Computed values

When an antiparallel bilayer of GaSe-type AlS in AbbA CbbC stacking (sites lettered from the bottom, anions in capitals) is calculated with rev-vdW-DF2 (remark: not checked against measurements), the energy relative to AbbA BaaB stacking is 1.49 meV per unit cell, the vertical separation between the closest atomic planes of neighboring layers is 3.167 angstrom, the interlayer C-mode frequency (rigid-layer approximation) is 20.0 cm-1 and the ω_LBM (rigid layers) is 39.6 cm-1.
When a bilayer of GaSe-type GaInTe2 (Te-In-Ga-Te from the bottom) on GaSe-type GaInTe2 (Te-Ga-In-Te from the bottom) in AbbA CbbC stacking (sites lettered from the bottom, anions in capitals) is calculated with r2SCAN+rVV10 (remark: not checked against measurements), the energy relative to AbbA BaaB stacking is 4.25 meV per unit cell, the vertical separation between the closest atomic planes of neighboring layers is 3.435 angstrom, the interlayer C-mode frequency (rigid-layer approximation) is 11.3 cm-1 and the ω_LBM (rigid layers) is 19.3 cm-1.
When a bilayer of GaSe-type GaInS2 (S-Ga-In-S from the bottom) on GaSe-type GaInS2 (S-In-Ga-S from the bottom) in AbbA CbbC stacking (sites lettered from the bottom, anions in capitals) is calculated with optB86b-vdW (remark: not checked against measurements), the energy relative to AbbA BaaB stacking is -4.51 meV per unit cell, the vertical separation between the closest atomic planes of neighboring layers is 3.011 angstrom, the interlayer C-mode frequency (rigid-layer approximation) is 17.1 cm-1 and the ω_LBM (rigid layers) is 26.9 cm-1.
We ran r2SCAN+rVV10 on a bilayer of GaSe-type GaInSe2 (Se-Ga-In-Se from the bottom) in AbbA CbbC stacking (sites lettered from the bottom, anions in capitals) (remark: not checked against measurements) and found that its energy relative to AbbA BaaB stacking is 1.63 meV per unit cell, its potential step (top vacuum minus bottom vacuum) is -501.7 mV and its net number of electrons transferred per unit area from the lower layer to the upper layer is -0.17 ×10¹² cm⁻².
We ran HSE06-D3(BJ) on r2SCAN+rVV10 geometries on a bilayer of GaSe-type In2SSe (S-In-In-Se from the bottom) in AbbA AccA stacking (sites lettered from the bottom, anions in capitals) (remark: not checked against measurements; sensitive to the layer spacing, which this method didn't relax) and found that its energy relative to AbbA BaaB stacking is 124.20 meV per unit cell.